DFT results

When NaLi2TaTe4 (P-42m) is calculated with r²SCAN+rVV10, the formation energy from the elements is -0.7 eV per atom.